Simulation summary

Within PET-MAD-S 1.6 (machine-learned potential), Cu3HfSe4 in P-43m, #215 is found to have an incompressibility of 29 GPa.
YScPd2Ga2 in P-3m1 was studied in PET-OMAD-S (machine-learned potential), where its incompressibility equals 98 GPa.
Within B3LYP, Sn3Sr2O8 in C2/m, #12 is found to have an incompressibility of 108 GPa.
SrBaICl3 in R3m, #160 was studied in DFT-HSE06, where its incompressibility equals 20 GPa.
Ga2NiPtCa in I-4m2, #119 was studied in SevenNet-l3i5 (machine-learned potential) (remark: doubtful: it relaxed to a cell whose proportions differ from the given one's by over 8%), where its incompressibility equals 81 GPa.
AlInHfY in P4mm, #99 was studied in DFT-PBEsol, where its incompressibility equals 85 GPa.
Within DFT-PBEsol, WV2B6 in R-3m, #166 is found to have an incompressibility of 316 GPa.
Within DFT-PBEsol, In3Al3PAs5 in P3m1 is found to have an incompressibility of 65 GPa.
Ni2MoMgC in P4/mmm, #123 was studied in DFT-PBEsol, where its incompressibility equals 194 GPa.
Sc2Cd2O5 in R3m, #160 was studied in DFT-PBEsol, where its incompressibility equals 140 GPa.
CuNiCo in P3m1, #156 was studied in DFT-PBEsol, where its incompressibility equals 209 GPa.
Within DFT-PBEsol, VW3C4 in Cmm2, #35 is found to have an incompressibility of 379 GPa.